Calculated properties

PET-OMat-S (machine-learned potential) gives a neutral hydrogen interstitial defect in Pd₃Al (P4/mbm) (32-atom cell, Al-rich) a formation enthalpy of -0.28 eV.

DFT (r2SCAN) predicts that substitutional cadmium on the vanadium site in VTaO₄ (I4̄m2) (1 in 5) has a near-Fermi-level density of states (DOS, window half-width ≈ 0.4 eV) of 0.139 states/eV per atom, a spin polarisation near the Fermi level of 95.65 %, a net spin magnetization integrated over the cell of 7 μB and a maximum local spin moment of 1.435 μB.

MACE-MPA-0 (machine-learned potential) gives a neutral missing bismuth atom in Y₅Bi₄S (I4/m) (30-atom cell, from the pure elements) a formation enthalpy of 2.79 eV.

hybrid DFT (HSE06) predicts that substitutional lead on the gallium site (site 2 of 2) in manganese gallate (MnGa₂O₄) (I4̄) (1 in 10) has a calculated largest energy gap near the Fermi level of 1.560 eV, a calculated E_LUMO − E_HOMO of 1.018 eV, a net spin magnetization integrated over the cell of 24 μB and a maximum local spin moment of 4.263 μB.

DFT (r2SCAN) gives a neutral La vacancy (next to 1 La, 12 Ni and 3 Sc) in La3ScNi8 (Cm) (36-atom cell) a mean radial displacement of the defect's first coordination shell (positive outward) of -0.179 angstrom and a maximum host-atom displacement of 0.924 angstrom.

r2SCAN+rVV10 predicts that the (100) surface of SrIr2In2 (P4/nmm) (9.0 Å film) has a workfunction of 3.99 eV.

optB86b-vdW gives a two-dimensional crystal of Sn₂ZnO₃ (Pmmn) (1 layer) an ionization potential (IP) of 5.42 eV.

MACE-MPA-0 (machine-learned potential) predicts that Ba₄S₃O (P4̄3m) has a Voigt–Reuss–Hill shear modulus of 8.39 GPa, a Young's modulus E in the Hill approximation of 23.45 GPa, a highest Γ-point phonon frequency of the simulation cell of 250.2 cm-1, a BaO–BaS mixing energy (F4̄3m endmembers as reference) of 45.76 meV/atom, a Poisson's ratio from the Hill-averaged bulk and shear moduli of 0.397 and an isotropic aggregate VP of 3.738 km/s.